GGA-PBE run on LaY₃Al₈ in P4̄m2 finished: DOS near EF (about ±0.4 eV) = 0.530 states/eV per atom
GGA-PBE run on Fe₇Co₄Ni₃ in P4/mmm finished: DOS near EF (about ±0.4 eV) = 1.047 states/eV per atom, degree of spin polarisation around EF = -69.68 %, largest single-site spin moment (m_max) = 2.707 Bohr magnetons
LDA (VWN) run on WMo₃Te₈ in Pm finished: DOS near EF (about ±0.4 eV) = 0.354 states/eV per atom
GGA-PBE run on vanadium(IV) oxide in I4/mmm finished: DOS near EF (about ±0.4 eV) = 0.406 states/eV per atom, degree of spin polarisation around EF = 67.73 %, largest single-site spin moment (m_max) = 0.764 Bohr magnetons